At the r²SCAN-D4//ωB97X-D3(BJ) (ωB97X-V for some structures) level, WF₆ + GeH₂ → W(GeH₂F)F₅ (insertion, gas phase) (remark: the same calculation in ωB97M-V missed its lab check on activation energies) shows a H(TS) − ΣH(isolated starting reactants) at 298 K for step 2 of 2 on the singlet path of -63.3 kJ mol⁻¹.